DFT results

Q: What does Meep, on r2SCAN give for Zr8N7 in C2/m, monoclinic?
A: The wire-grid extinction ratio at 248 nm is 21.4 dB and the wire-grid transmittance at 248 nm is 50 %.

Task: estimate the Meep, on r2SCAN with the gap of HSE06 result for MoVO5F in Pc, monoclinic (gap: HSE06, wavelength: 248, period: 100, width: 30, height: 150).
Answer: wire-grid extinction ratio at 248 nm 37.1 dB and wire-grid transmittance at 248 nm 39 %